Computed values

compound; symmetry; theory; Cr NQCC (absolute value) [MHz]; highest nuclear quadrupole resonance frequency of chromium [MHz]; sulfur electric field gradient (Vzz) [×10²¹ V/m²]; asymmetry parameter of the electric field gradient at S; S NQCC (absolute value) [MHz]; highest nuclear quadrupole resonance frequency of sulfur [MHz]
trigonal KCr(SO₄)₂; P3̄; r²SCAN+U; 3.41; 1.70; -3.34; 0.00; 5.61; 2.80